Simulation summary

Compound; Symmetry; Case; Functional; Result
tetragonal NbTiHfC₃; I4mm; -; r²SCAN+D3(BJ)+SOC; D(E) averaged from about 0.2 eV below to about 0.2 eV above EF 0.240 states/eV per atom
monoclinic InAlCd₄Sr₂Si₂; C2; on the lattice of Sr2Zn4AlInSi2; PBEsol; D(E) averaged from about 0.2 eV below to about 0.2 eV above EF 0.215 states/eV per atom
rhombohedral GaW₂C; R3m; -; r2SCAN; "D(E) averaged from about 0.2 eV below to about 0.2 eV above EF 0.586 states/eV per atom; mean Fermi velocity ⟨vF⟩ 4.538 10⁵ m/s"
Zr2HfIn3; P4/mmm; -; r2SCAN; "D(E) averaged from about 0.2 eV below to about 0.2 eV above EF 0.553 states/eV per atom; Drude ħω_p (rms average over x, y and z) 5.014 eV; in-plane Drude plasma frequency 5.535 eV; ωp ∥ c 3.762 eV; ⟨ρλ⟩ (orientational average) 12.48 10⁻¹⁶ Ω m²; in-plane ρλ product 10.44 10⁻¹⁶ Ω m²"
tetragonal InTaMg₂; P4/mmm; -; r2SCAN; "D(E) averaged from about 0.2 eV below to about 0.2 eV above EF 0.356 states/eV per atom; mean Fermi velocity ⟨vF⟩ 5.257 10⁵ m/s; Drude ħω_p (rms average over x, y and z) 4.070 eV; in-plane Drude plasma frequency 4.138 eV; ωp ∥ c 3.930 eV; ⟨ρλ⟩ (orientational average) 20.11 10⁻¹⁶ Ω m²"
trigonal MoZrSe₃Te; P3m1; -; r²SCAN+rVV10; D(E) averaged from about 0.2 eV below to about 0.2 eV above EF 0.234 states/eV per atom
YAg5; F-43m; -; PBEsol+U; D(E) averaged from about 0.2 eV below to about 0.2 eV above EF 0.549 states/eV per atom
trigonal TiHf₂Se₃Te₃; P3m1; +4.5% uniaxial strain along [11-20]; r²SCAN+D3(BJ)+SOC; D(E) averaged from about 0.2 eV below to about 0.2 eV above EF 0.216 states/eV per atom